{"formula": "Ba2InSbSe5", "sg": "Cmc2_1", "xc": "r2SCAN+rVV10", "formation energy per atom [eV/atom]": -1.40}
{"formula": "Mg2Cd2Te3Se", "sg": "P-4m2", "xc": "r2SCAN+rVV10", "formation energy per atom [eV/atom]": -0.86}